Computed values

| Formula | Case | Functional | Remark | Result |
|---|---|---|---|---|
| decomposition of Mo(CO)3* to Mo(CO)2* + CO* on the Si-terminated (10-11) facet of hexagonal-phase MoSi2 | - | harmonic transition-state theory on rev-vdW-DF2 | this method missed its lab check on barriers; no saddle, and the path may rise further | log10 of the forward rate constant in s⁻¹ at 200 °C 7.8; log10 of the forward rate constant in s⁻¹ at 300 °C 8.8; log10 of the forward rate constant in s⁻¹ at 400 °C 9.4 |
| CH2OH* ⟶ CHOH* + H* at the Ni-terminated (100) facet of δ-phase Ni2Si (lattice constants b < a < c) | - | harmonic transition-state theory on r2SCAN+rVV10//rev-vdW-DF2 | the same calculation in rev-vdW-DF2 missed its lab check on barriers | log10 of the forward rate constant in s⁻¹ at 200 °C 8.0; log10 of the forward rate constant in s⁻¹ at 300 °C 9.0; log10 of the forward rate constant in s⁻¹ at 400 °C 9.6; lg(k_rev/s⁻¹) at 300 °C, site-normalised, unit coverages 10.7 |
| the reaction CH4* → CH3* + H* on Si-terminated Mo3Si(110) | - | harmonic transition-state theory on r2SCAN+rVV10//rev-vdW-DF2 | the same calculation in rev-vdW-DF2 missed its lab check on barriers; the barrier may be too low, as DFT didn't follow the whole path | log10 of the forward rate constant in s⁻¹ at 200 °C -1.0; log10 of the forward rate constant in s⁻¹ at 300 °C 0.9; log10 of the forward rate constant in s⁻¹ at 400 °C 2.2; lg(k_rev/s⁻¹) at 300 °C, site-normalised, unit coverages 4.5; log10 γ at 300 °C, γ = reaction probability per gas-surface collision -10.2 |
| the reaction CHCH(O)CHC* → CCHCH(C)O* + H* on Ru(0001) | - | harmonic transition-state theory on RPBE//rev-vdW-DF2 | - | log10 of the forward rate constant in s⁻¹ at 200 °C 10.7; log10 of the forward rate constant in s⁻¹ at 300 °C 11.2; log10 of the forward rate constant in s⁻¹ at 400 °C 11.6; lg(k_rev/s⁻¹) at 300 °C, site-normalised, unit coverages 8.7 |
| CH2* → CH* + H* on Mo(321) | - | harmonic transition-state theory on r2SCAN+rVV10//rev-vdW-DF2 | the same calculation in rev-vdW-DF2 missed its lab check on barriers | log10 of the forward rate constant in s⁻¹ at 200 °C 9.5; log10 of the forward rate constant in s⁻¹ at 300 °C 10.1; log10 of the forward rate constant in s⁻¹ at 400 °C 10.5; lg(k_rev/s⁻¹) at 300 °C, site-normalised, unit coverages 3.4 |
| the reaction SiH2SiH2* → 2 SiH2* on Si-terminated C54-TiSi2(111) | - | harmonic transition-state theory on RPBE//rev-vdW-DF2 | the saddle has no imaginary mode on a rigid slab | log10 of the forward rate constant in s⁻¹ at 200 °C 8.8; log10 of the forward rate constant in s⁻¹ at 300 °C 9.4; log10 of the forward rate constant in s⁻¹ at 400 °C 9.9; lg(k_rev/s⁻¹) at 300 °C, site-normalised, unit coverages 7.6 |
| reaction of surface-bound SiH4 with one chlorine adatom to yield SiH3 and HCl, both adsorbed, on the Si-terminated (210) face of TiSi (b axis shortest, a axis longest) | - | harmonic transition-state theory on r2SCAN+rVV10//rev-vdW-DF2 | the same calculation in rev-vdW-DF2 missed its lab check on barriers; only an estimate, as no saddle converged | log10 of the forward rate coefficient in s⁻¹ per surface site at 200 °C, for unit coverages of the reactants -0.5; log10 of the forward rate coefficient in s⁻¹ per surface site at 300 °C, for unit coverages of the reactants 2.2; log10 of the forward rate coefficient in s⁻¹ per surface site at 400 °C, for unit coverages of the reactants 4.1; lg(k_rev/s⁻¹) at 300 °C, site-normalised, unit coverages 11.4 |
| the reaction Rh(acac)* → Rh* + acac* on Rh(111) | acac: acetylacetonate | harmonic transition-state theory on optB88-vdW//rev-vdW-DF2 | the same calculation in rev-vdW-DF2 missed its lab check on barriers; the saddle has no imaginary mode on a rigid slab | log10 of the forward rate constant in s⁻¹ at 200 °C 6.0; log10 of the forward rate constant in s⁻¹ at 300 °C 7.1; log10 of the forward rate constant in s⁻¹ at 400 °C 7.8; lg(k_rev/s⁻¹) at 300 °C, site-normalised, unit coverages 10.1 |
| CH3CHCH* → CH3CCH* + H* on Ir(111) | - | harmonic transition-state theory on optB88-vdW//rev-vdW-DF2 | the same calculation in rev-vdW-DF2 missed its lab check on barriers | log10 of the forward rate constant in s⁻¹ at 200 °C 9.7; log10 of the forward rate constant in s⁻¹ at 300 °C 10.3; log10 of the forward rate constant in s⁻¹ at 400 °C 10.7; lg(k_rev/s⁻¹) at 300 °C, site-normalised, unit coverages 5.5 |
| reaction Ni(dmap)2* → Ni(dmap)* + dmap* on Al/Ni-terminated NiAl(110) | dmap: 1-dimethylamino-2-propoxide | harmonic transition-state theory on RPBE//rev-vdW-DF2 | the barrier may be far too high, as the path may not begin at the reactant's lowest pose; DFT didn't follow the whole path | log10 of the forward rate constant in s⁻¹ at 200 °C 4.0; log10 of the forward rate constant in s⁻¹ at 300 °C 5.4; log10 of the forward rate constant in s⁻¹ at 400 °C 6.4; lg(k_rev/s⁻¹) at 300 °C, site-normalised, unit coverages -4.0; log10 γ at 300 °C, γ = reaction probability per gas-surface collision -10.2 |
| the reaction SiCl2* → SiCl* + Cl* on Ni/Si-terminated NiSi(111) precovered with 13.0 Si per nm² | 1.16 nm² cell | harmonic transition-state theory on RPBE//rev-vdW-DF2 | - | log10 of the forward rate constant in s⁻¹ at 200 °C 6.6; log10 of the forward rate constant in s⁻¹ at 300 °C 7.7; log10 of the forward rate constant in s⁻¹ at 400 °C 8.5; lg(k_rev/s⁻¹) at 300 °C, site-normalised, unit coverages 6.4; log10 γ at 300 °C, γ = reaction probability per gas-surface collision 0.0 |
| the reaction CHCCHC* → CCHCC* + H* on Al/Ir-terminated IrAl(110) | - | harmonic transition-state theory on optB88-vdW//rev-vdW-DF2 | the same calculation in rev-vdW-DF2 missed its lab check on barriers; a much lower path may exist | log10 of the forward rate constant in s⁻¹ at 200 °C 0.7; log10 of the forward rate constant in s⁻¹ at 300 °C 3.0; log10 of the forward rate constant in s⁻¹ at 400 °C 4.6; lg(k_rev/s⁻¹) at 300 °C, site-normalised, unit coverages 4.5 |